DFT results

Crystal, Case, Method, Remark, Minimum Cu–Cu bond length [Å], Maximum bond distance r_max(Cu–Cu) [Å], Cu–Cl bond length to the adsorbate [Å], Cu–Mo bond length to the adsorbate [Å]
pristine Cu(100), "surface Cu atom (bonded to 8 Cu, and to Cl and Mo of the adsorbate; level with the adsorbate-free surface's top heavy atom) beside intact adsorbed MoO2Cl2, coverage 0.99 per nm²", r2SCAN+rVV10, "at best metastable, as a reacted form is lower", 2.47, 2.67, 2.48, 2.55